First-principles data

| formula | symmetry | case | method | remark | result |
|---|---|---|---|---|---|
| SnGe2SiTe4S4 | No. 3 | - | MACE-MPA-0+D3(BJ) (machine-learned potential) | - | polycrystalline transverse sound velocity 1.724 km/s; θD from elastic constants 187.8 K |
| OsBaF6 | No. 166 | - | DFT-PBEsol | - | elastic stiffness c11 76.00 GPa; elastic stiffness c12 46.77 GPa; elastic stiffness c13 39.35 GPa; elastic stiffness c33 94.57 GPa; elastic stiffness c44 6.38 GPa; largest local magnetic moment (spin contribution) 1.148 Bohr magnetons |
| InAg3Mg2 | No. 65 | neutral hydrogen interstitial, simulation box of 36 atoms | DFT (LDA) | - | mean density of states in a window of roughly ±0.4 eV centred on EF 0.222 states/eV per atom |
| Nb4TiC4 (001) | No. 87 | d_slab = 8.9 Å | DFT (LDA) | - | vacuum work function 4.11 eV |
| LaNaCs2Br4Cl2 | No. 139 | - | PBEsol+D3(BJ) | doubtful: the cell and its end members may not have kept one structure | mixing enthalpy with respect to I4/mmm Cs2NaLaCl6 and I4/mmm Cs2NaLaBr6 1.119 meV atom⁻¹ |
| SiO2 | No. 182 | niobium replacing silicon, 1/12 substitution | DFT (r2SCAN) | - | net μ_spin per cell 1 Bohr magnetons |
| Bi2SSeI2 | No. 6 | isolated sheet, 1 monolayer | HSE06+D3 | - | electron effective mass 0.27 m0 |
| InFe4Ta | No. 216 | neutral nitrogen interstitial, simulation box of 24 atoms | DFT (LDA) | - | mean density of states in a window of roughly ±0.4 eV centred on EF 1.021 states/eV per atom; spin polarisation in the vicinity of the Fermi level -15.13 %; net μ_spin per cell 20.13 Bohr magnetons; largest local magnetic moment (spin contribution) 1.580 Bohr magnetons |